Simulation summary

[r2SCAN ΔSCF on r2SCAN+rVV10 geometries] aminated m-HfO2(001) with 3.8 bridging NH2/nm² and 3.8 bridging OH/nm², N atom (in C8H25HfN4; bonded to 2 C and Hf; one of 3 alike) of reacted Hf(NMe2)4 (turned into C8H25HfN4 (with H from the slab, on N and O)), coverage = 0.95/nm2 (remark: its lab check passed, but had no case like this; the surface is metastable, as it has a lower form; other products may be lower): core-level N 1s binding energy (from the vacuum level of the adsorbate-free surface, calibrated to one measured line) = 402.06 eV
[HSE06 ΔSCF on r2SCAN+rVV10 geometries] bare (0001)-oriented β-Si3N4 surface, N atom (bonded to 2 C and Hf) of intact adsorbed HfCp(NMe2)3, coverage = 0.67/nm2 (remark: its lab check passed, but had no case like this; the surface is metastable, as it has a lower form; partly dissociated, with a bond stretched by over 18%; at best metastable, as a reacted form is lower): core-level N 1s binding energy (from the vacuum level of the adsorbate-free surface, calibrated to one measured line) = 403.25 eV, core-level N 1s binding-energy shift (relative to the substrate's own line) = 0.59 eV
[r2SCAN ΔSCF on r2SCAN+rVV10 geometries] hydroxylated α-cristobalite SiO2(101) (single silanols, 4.9 OH/nm²), N atom (in C4H12NO3Si; bonded to 2 C and Si) of the adsorbed product of the step O-SiH2(NEt2)* + O3 → O-SiH2(NEtCHMe-OOOH)* (earlier: SiH2(NEt2)2 binds at O-H and loses NEt2 as HNEt2), coverage = 0.61/nm2 (remark: its lab check passed, but had no case like this; the product may have lower forms): core-level N 1s binding energy (from the vacuum level of the adsorbate-free surface, calibrated to one measured line) = 404.41 eV
[PBEsol ΔSCF on r2SCAN+rVV10 geometries] bare AlN(10-10) surface, surface N atom (bonded to 3 Al, and to C of the adsorbate; 0.2 Å above the adsorbate-free surface's top heavy atom) beside intact adsorbed hexafluoroacetylacetone (enol), coverage = 1.08/nm2 (remark: its lab check passed, but had no case like this; at best metastable, as a reacted form is lower): core-level N 1s binding energy (from the vacuum level of the adsorbate-free surface, calibrated to one measured line) = 402.81 eV, core-level N 1s binding-energy shift (relative to the substrate's own line) = 1.45 eV
[HSE06 ΔSCF on r2SCAN+rVV10 geometries] amorphous Al2O3 with 7.2 OH per nm², N atom (bonded to 2 C and Mo, and to Al of the surface) of intact adsorbed Mo(NtBu)2(NMe2)2, coverage 0.45 per nm² (remark: its lab check passed, but had no case like this; one small patch, and a learned potential made the glass; the surface is metastable, as it has a lower form; at best metastable, as a reacted form is lower; a bond of the surface opens): core-level N 1s binding energy (from the vacuum level of the adsorbate-free surface, calibrated to one measured line) = 404.09 eV
[r2SCAN ΔSCF on r2SCAN+rVV10 geometries] hydroxylated wurtzite ZnO(0001), with 5.6 bridging OH per nm², N atom (in C8H24N4Ta; bonded to 2 C and Ta; N-C 1.44 to 1.46 Å, N-Ta 2.10 Å; one of 2 alike) of the adsorbed product of the step O-H* + Ta(NMe2)5 → O-Ta(NMe2)4* + HNMe2, coverage 0.92 per nm² (remark: its lab check passed, but had no case like this; the slab has an unscreened polarization field; the slab's own field lowers the top's lines by roughly 0.2 eV against the substrate's; the product may have lower forms): core-level N 1s binding energy (from the vacuum level of the adsorbate-free surface, calibrated to one measured line) = 400.26 eV
[PBEsol ΔSCF on r2SCAN+rVV10 geometries] bare TiN(100), N atom (bonded to 2 C and Sn, and to Ti of the surface) of intact adsorbed Sn(NMe2)4, coverage 0.86 per nm² (remark: its lab check passed, but had no case like this; at best metastable, as a reacted form is lower): core-level N 1s binding energy (from the Fermi level, calibrated to one measured line) = 399.70 eV, core-level N 1s binding-energy shift (relative to the substrate's own line) = 2.27 eV